Computed values

DFT-PBEsol predicts that BiCuSeTe (#166) (remark: without LO-TO splitting) has a top optical phonon of 170 cm⁻¹.
DFT-PBEsol predicts that L12 Pd3Sn (#221) has a shear modulus (Hill average) of 67.19 GPa, a Young's modulus (Hill average) of 179.2 GPa, an elastic constant C11 of 245.8 GPa, an elastic constant C12 of 146.2 GPa, an elastic constant C44 of 82.11 GPa and a Poisson's ratio (Hill average) of 0.334.
DFT-HSE06 gives HfMoGe (#62) (under biaxial strain of +1% in the (010) plane) a volume of 17.1 Å³ per atom.
revPBE0 gives Pb5S4Se (#160) (in the Hg5S4Se lattice) a calculated band gap of 1.22 eV.
DFT (LDA) predicts that Pb2Zn2S3Te (#160) has a calculated band gap of 0.00 eV.
DFT-HSE06 predicts that CdMg3S2Te2 (Pm) (+1.5% biaxial strain in the (001) plane, other dimensions held) has a calculated smallest direct gap of 1.854 eV.
DFT (LDA) gives NaLiCdI4 (#10) (remark: doubtful) a hole mass (harmonic mean over directions) of 0.950 m_e.
DFT (LDA) gives arsenic nitride (#8) a calculated smallest direct gap of 1.831 eV.
MACE-MPA-0 (machine-learned potential) predicts that molybdenum diphosphide (#36) (+6.75% shear, axes [001] and [010]) has an energy relative to the unstrained cell of 25.83 meV/atom and a shear stress of 8.592 GPa.
DFT-PBEsol predicts that Ni2PtAl3 (#65) (in the Ni2CuAl3 lattice) has a lowest optical phonon at the zone centre (negative if imaginary) of 93.59 cm⁻¹.
DFT-HSE06 gives MgZr3N (#47) a density of states within about 0.2 eV of the Fermi level of 0.347 states/eV per atom.
PET-OMAD-S (machine-learned potential) predicts that Sc4AsS3 (#139) has a shear modulus (Hill average) of 57.66 GPa, a Young's modulus (Hill average) of 145.8 GPa, an elastic constant C11 of 250.7 GPa, an elastic constant C12 of 28.49 GPa, an elastic constant C13 of 29.13 GPa and an elastic constant C33 of 251.4 GPa.
PET-OMat-S+D3(BJ) (machine-learned potential) gives HgMg3Se3Te (#156) a lowest optical phonon at the zone centre (negative if imaginary) of 20.60 cm⁻¹.
DFT-HSE06 gives Zr3Ti2NbN6 (P3m1) (remark: doubtful: it includes the strain energy of another functional's geometry) an energy of formation of -1.67 eV per atom.
DFT-HSE06 predicts that Ge3Si5 (#115) (+3.6% biaxial strain parallel to (110), zero out-of-plane strain) has a calculated band gap of 0.87 eV.
optPBE-vdW predicts that RuNO2F6 (Cmmm) has an energy of formation of -1.39 eV per atom.
DFT (LDA) gives ZrSnPtS4Se2 (#8) a hole mass (harmonic mean over directions) of 0.431 m_e.
DFT-PBEsol gives Hf4Si2CN (#164) an elastic constant C33 of 323.4 GPa, an elastic constant C44 of 146.2 GPa, a Poisson's ratio (Hill average) of 0.243, a longitudinal speed of sound in a polycrystal of 5.459 km/s, a transverse speed of sound in a polycrystal of 3.179 km/s and an elastic Debye temperature of 427.4 K.
DFT-PBEsol predicts that Ir2Rh2Cu (#8) (at p = 5 GPa) (remark: without LO-TO splitting) has a top optical phonon of 238 cm⁻¹.
Measurements on RuSe2 (pyrite type, Pa-3) find a formation enthalpy of -161.5 kJ/mol (298 K). DFT (LDA) gives ruthenium diselenide (#136) an energy of formation of -0.17 eV per atom.
DFT-r2SCAN predicts that MgCuO2 (#67) (uniaxially strained by +1.5% along [010]) (remark: doubtful: two programs disagree under PBEsol) has a shortest distance from Cu to its first shell of neighbours of 1.947 Å.
WC predicts that Zr5TiSn2 (#139) (remark: doubtful: it includes the strain energy of another functional's geometry) has an energy of mixing from Ti3Sn and Zr3Sn in the Pm-3m structure of 17.50 meV/atom.
DFT-PBEsol predicts that MgCu2S2Se (#119) has a bulk modulus of 76 GPa.
DFT-r2SCAN gives Al2B (P-3m1) a volume of 12.6 Å³ per atom.